Simulation summary

orthorhombic intermetallic NbMoIrPt (Pmmm), 193Ir nuclear gamma resonance (NGR) spectrum / DFT-r2SCAN / quadrupole splitting ΔEQ of Ir: -0.93 mm/s / principal component of the electric field gradient at the iridium site: -6.00 ×10²¹ V/m² / EFG asymmetry parameter η at the Ir site: 0.20
tetragonal intermetallic Ir₂AuBe₃ (P4/mmm), 193Ir nuclear gamma resonance (NGR) spectrum / DFT-r2SCAN / quadrupole splitting ΔEQ of Ir: 1.03 mm/s / principal component of the electric field gradient at the iridium site: 6.71 ×10²¹ V/m² / EFG asymmetry parameter η at the Ir site: 0.00